[HSE06] 12.5 cat% Y-doped t-HfO2 (P42/nmc) with charge-compensating vacancies on 3.12% of the oxygen sites and dopants filling, one after another, neighboring cation layers normal to the polar-phase b axis, no applied stress or strain, modeled with a Hf28Y4O62 cell (remark: not checked against measurements; the tetragonal cell is distorted, and is tetragonal only on average): shortest edge of the pseudocubic cell = 5.116 Å, middle edge of the pseudocubic cell = 5.121 Å, longest edge of the pseudocubic cell = 5.149 Å
[LDA] polar orthorhombic (Pca21) Hf0.5Zr0.5O2 with Mg on 6.25% of the cation sites and compensating vacancies on 3.12% of the O sites, clamped to the polar phase's (001) plane at -2% biaxial strain, in its own lowest orientation, one quasi-random Hf15Zr15Mg2O62 cell (remark: not checked against measurements): shortest edge of the pseudocubic cell = 4.902 Å, middle edge of the pseudocubic cell = 5.063 Å, longest edge of the pseudocubic cell = 5.202 Å
[r2SCAN+rVV10] tetragonal (P42/nmc) ZrO2 with Sc on 12.5% of the cation sites and compensating vacancies on 3.12% of the O sites, clamped to the polar phase's (001) plane at -2% biaxial strain, in its own lowest orientation, one quasi-random Zr28Sc4O62 cell (remark: not checked against measurements): shortest edge of the pseudocubic cell = 4.963 Å, middle edge of the pseudocubic cell = 5.127 Å, longest edge of the pseudocubic cell = 5.170 Å
[r2SCAN] antipolar orthorhombic (Pbca) Hf0.5Zr0.5O2 with Ho on 6.25% of the cation sites and compensating vacancies on 1.56% of the O sites, stress-free, one quasi-random Hf15Zr15Ho2O63 cell (remark: not checked against measurements): shortest edge of the pseudocubic cell = 5.043 Å, middle edge of the pseudocubic cell = 5.108 Å, longest edge of the pseudocubic cell = 5.263 Å
[r2SCAN+rVV10] polar orthorhombic (Pca21) ZrO2 with In on 6.25% of the cation sites and compensating vacancies on 1.56% of the O sites, lattice-matched to the polar phase's (001) plane under -2% biaxial strain, own minimum-energy orientation, cation disorder from a single Zr30In2O63 SQS (remark: not checked against measurements): shortest edge of the pseudocubic cell = 4.968 Å, middle edge of the pseudocubic cell = 5.164 Å, longest edge of the pseudocubic cell = 5.293 Å
[r2SCAN] antipolar orthorhombic Pbca HfO2 with cation fractions of 9.38% aluminum and 9.38% phosphorus, zero stress, one Hf26Al3P3O64 special quasirandom structure (SQS) (remark: not checked against measurements): shortest edge of the pseudocubic cell = 4.951 Å, middle edge of the pseudocubic cell = 5.119 Å, longest edge of the pseudocubic cell = 5.203 Å
[PBEsol] monoclinic (P21/c) HfO2 with S on 3.12% of the anion sites, stress-free, Hf32O62S2 cell (remark: not checked against measurements): shortest edge of the pseudocubic cell = 5.111 Å, middle edge of the pseudocubic cell = 5.226 Å, longest edge of the pseudocubic cell = 5.235 Å
[r2SCAN+rVV10] antipolar orthorhombic (Pbca) Hf0.5Zr0.5O2 doped with 6.25 cat.% Lu, charge-compensated by oxygen vacancies on 1.56% of the O sites, lattice-matched to the polar phase's (001) plane under -2% biaxial strain, own minimum-energy orientation, cation disorder from a single Hf15Zr15Lu2O63 SQS (remark: not checked against measurements): shortest edge of the pseudocubic cell = 4.950 Å, middle edge of the pseudocubic cell = 5.150 Å, longest edge of the pseudocubic cell = 5.257 Å
[PBEsol] t-phase ZrO2 (space group P42/nmc) with 6.25 cation% Sr and 6.25 cation% W, zero stress, one Zr28Sr2W2O64 special quasirandom structure (SQS) (remark: not checked against measurements): shortest edge of the pseudocubic cell = 5.098 Å, middle edge of the pseudocubic cell = 5.118 Å, longest edge of the pseudocubic cell = 5.218 Å
[LDA] Ce-doped antipolar orthorhombic Pbca HfO2 with 6.25% of the cation sites occupied by Ce, lattice-matched to the polar phase's (001) plane under +3% biaxial strain, own minimum-energy orientation, cation disorder from a single Hf30Ce2O64 SQS (remark: not checked against measurements): shortest edge of the pseudocubic cell = 4.855 Å, middle edge of the pseudocubic cell = 5.156 Å, longest edge of the pseudocubic cell = 5.356 Å
[r2SCAN] P42/nmc tetragonal ZrO2, Al on 12.5% of cation sites, compensating O vacancies on 3.12% of O sites, lattice-matched to the polar phase's (111) plane under +2% biaxial strain, own minimum-energy orientation, cation disorder from a single Zr28Al4O62 SQS (remark: not checked against measurements; the tetragonal cell is distorted, and is tetragonal only on average): shortest edge of the pseudocubic cell = 5.095 Å, middle edge of the pseudocubic cell = 5.113 Å, longest edge of the pseudocubic cell = 5.251 Å
[LDA] t-phase Hf0.5Zr0.5O2 (space group P42/nmc) with 12.5 cation% Al and 6.25 cation% Mo, zero stress, one Hf13Zr13Al4Mo2O64 special quasirandom structure (SQS) (remark: not checked against measurements; the tetragonal cell is distorted, and is tetragonal only on average): shortest edge of the pseudocubic cell = 4.979 Å, middle edge of the pseudocubic cell = 4.991 Å, longest edge of the pseudocubic cell = 5.141 Å